Calculated properties

Within optB88-vdW//rev-vdW-DF2, the reaction Si2H6* → 2 SiH3* on Co/Si-terminated CoSi(100) precovered with 4.3 PF3 per nm² (1.17 nm² cell) (remark: the same calculation in rev-vdW-DF2 missed its lab check on clean surfaces' barriers; the barrier may be too high, as the path starts above the reactants' lowest state; a lower path, on which other bonds change too, may exist) is found to have an activation barrier from the adsorbed reactant of 2.05 eV, a reverse activation barrier from the separately adsorbed products of 2.52 eV, an energy of the transition state relative to the gas-phase reactant of 0.88 eV and an energy of the transition state less that on the clean surface, both relative to the gas of 2.44 eV.
the reactant complex (RC) for the insertion reaction MoBr$_{4}$ + SiF$_{2}$ → Mo(SiBrF$_{2}$)Br$_{3}$ in the gas phase (triplet) was studied in r²SCAN-D4//ωB97X-D3(BJ) (remark: not checked against measurements), where its enthalpy at 298 K relative to the separated reactants equals -24.0 kJ/mol.
Within HISS, V_O in a-In-Ga-O (In:Ga = 2:1) (29 sampled sites that can trap electrons, Fermi level at the conduction band minimum) (remark: a learned potential made the glass; not checked against measurements) is found to have a share of sites whose stable charge is +2 of 59 % and a share of sites whose stable charge is 0 of 41 %.
Randomly placed Mg atoms on Ta sites in cubic Ta (elemental tantalum) (space group Im$\bar{3}$m) (3.0 per 100 lattice sites) was studied in PBEsol, where its density of states at the Fermi level equals 1.2 states/(eV atom).
a short-circuited TiN(111)/Hf$_{0.5}$Zr$_{0.5}$O$_{2}$(001)/TiN(111) capacitor with a polar Pca2_1 film and Ti-terminated electrodes (8 cation planes thick, ordered alloy, rock-salt TiN strained to fit the film, abrupt single-domain model, polarization counted from cubic fluorite, with W in place of the metal of the electrode's first plane at its top interface, polarized toward the top interface, at the interface that the polarization points toward) was studied in r²SCAN+rVV10 (remark: not checked against measurements), where its distance from the film's outermost cations to the electrode's first plane equals 2.55 Å, its buckling of the electrode's first plane equals 0.36 Å, its Bader charge of the nearer half of the electrode equals 0.23 e/nm², its mean Bader charge of the film's outermost O equals -1.26 e and its greatest height of the film's O beyond its outermost cations equals 0.48 Å.
The reaction O(surface) + F2(g) → 2 F(surface) + 1/2 O2(g) on fluorinated m-HfO$_{2}$(001) [7.6 bridging F nm⁻², 2.8 O nm⁻² → 2 F each] (1.05 nm² cell) was studied in RPBE//r²SCAN+rVV10 (remark: not checked against measurements; a rebuilt layer, which a real surface needn't reach; the starting surface has a lower form), where its mean reaction energy (from zero up to this coverage) equals -4.33 eV.
a single Mo adatom on monolayer h-BN under 3% of biaxial tension was studied in r²SCAN+rVV10 (remark: this method missed its lab check on barriers; a barrier under about 0.01 eV isn't resolved), where its hopping diffusion barrier in the easiest direction equals 0.002 eV.
Within PBE0-D3(BJ)/SMD//B3LYP-D4, wet-etch acid hydrolysis of the Si-C bond of Si(OH)$_{3}$-CF$_{3}$ by H$_{3}$O⁺ in water (cluster model of a low-κ film as made or after plasma) (3 further explicit waters, etchant at 1 mol/L, associative path) (remark: this method missed its lab check; probably too high, as the hydronium must stay beside the bond) is found to have a Gibbs energy barrier at 25 °C (largest rise from the reactants or any minimum reached first) of 153.5 kJ/mol and a log10 of the Eyring rate per bond in s⁻¹ (25 °C, 1 mol/L of etchant) of -14.1.
Within transition-state theory on rev-vdW-DF2//r²SCAN+rVV10, the reaction H2O(g) → OH* + H* (dissociative adsorption) at facing atoms of two dimer rows (bare Si and bare Si) on (001)-oriented silicon with a clean 2×1 surface (2.36 nm² cell) (remark: r2SCAN+rVV10 missed its lab check on barriers; a state with two lone dangling bonds may have a lower, spin-polarized form) is found to have a log10 of the rate of crossing the barrier in s⁻¹ (from the gas at 1 Torr, per free site, 400 °C) of 3.8, a log10 of the rate of crossing the barrier in s⁻¹ (from the gas at 1 Torr, per free site, 600 °C) of 3.5, a log10 of the rate of crossing the barrier in s⁻¹ (from the gas at 1 Torr, per free site, 800 °C) of 3.4, a log10 of the rate of crossing the barrier in s⁻¹ (from the gas at 1 Torr, per free site, 1000 °C) of 3.4, a log10 of the rate constant of crossing the barrier in s⁻¹ (from the adsorbed state, 400 °C) of 8.8 and a log10 of the rate constant of crossing the barrier in s⁻¹ (from the adsorbed state, 600 °C) of 9.8.
Within r²SCAN+rVV10, the initially clean α-Al$_{2}$O$_{3}$(1$\bar{1}$02) surface with 1.6 O atoms per nm² each replaced by 2 F (1.22 nm² cell) (remark: a rebuilt layer, which a real surface needn't reach) is found to have a highest occupied level of the slab's upper half (relative to vacuum) of -7.36 eV and a lowest unoccupied level of the slab's upper half (relative to vacuum) of -2.18 eV.
Ge on Si's site next to Mg on Si's site in α-quartz SiO2 (space group P3221) (charge -1, spin 1/2, about C1 symmetry, nucleus: O with 2 Si at 1.61 to 1.63 Å, 5.01 Å from the atom with the most spin) was studied in PBEsol on HSE06 geometries (remark: HSE06, which gave the structure, may spread the hole too far), where its isotropic ¹⁷O hyperfine coupling a equals -0.10 MHz, its axial ¹⁷O hyperfine coupling b (A∥ = a + 2b) equals -6.64 MHz, its quadrupole coupling eQVzz/h of ¹⁷O equals -4.97 MHz and its net spin on the atom (in its Voronoi cell) equals 0.039 electrons.
Within HSE06 on r²SCAN geometries, a Zn atom (bonded to 4 O; 3.11 Å from the defect) at interstitial H (charge -1; as a hydroxyl; nearest metals Ga at 2.5 Å, In at 2.7 Å, In at 3.0 Å, Ga at 3.1 Å and Zn at 3.1 Å) in amorphous multicomponent oxide with In, Ga and Zn cations in a mole ratio of 1:2:1 (remark: such values missed their lab check; a learned potential made the glass; it may ionize in a larger cell; metals trap two of the electrons, and in HSE06 such forms are almost never as stable as charge +1) is found to have a quadrupole coupling C_Q of ⁶⁷Zn of -23.2 MHz.
Sn at the Ir/TaN coincidence phase boundary, (111) plane of Ir against the Ta-terminated (0001) plane of WC-type TaN (one solute atom per 1.02 nm², matched at 16:13 surface cells, rotated by 13.9°, TaN strained by 2.7% and 2.7%) was studied in RPBE (remark: not checked against measurements; an idealized interface, with no sites tried inside the TaN), where its segregation energy from a substitutional site in bulk Ir (negative if bound) (most stable site) equals -0.42 eV.
Within r2SCAN, an In atom (bonded to 5 O; to 6 O without the defect; 3.53 Å from the defect) at interstitial H (charge +1; as a hydroxyl; nearest metals Zn at 2.5 Å, In at 2.7 Å, Zn at 2.7 Å, In at 2.8 Å and In at 3.5 Å) in amorphous In-Ga-Zn oxide (In:Ga:Zn = 2:1:2) (remark: such values missed their lab check, which had only other elements; a learned potential made the glass; includes a lasting rearrangement of the glass; the sign means little, as η is near 1) is found to have a quadrupole coupling C_Q of ¹¹⁵In of 337 MHz and a field-gradient asymmetry η of 0.90.
monoclinic (P21/c) Hf$_{0.5}$Zr$_{0.5}$O$_{2}$ with Sc on 6.25% of cation sites and Cl on 3.12% of anion sites (stress-free, one quasi-random Hf15Zr15Sc2O62Cl2 cell) was studied in r2SCAN (remark: not checked against measurements), where its mean optical permittivity equals 4.77.
Within RPBE//rev-vdW-DF2, the reaction (CH3)2NNH2* → N(CH3)2* + NH2* on Ru(0001) precovered with 2.9 tmm per nm² (1.02 nm² cell, tmm: trimethylenemethane) is found to have an energy of the transition state less that on the clean surface, both relative to the gas of 2.27 eV.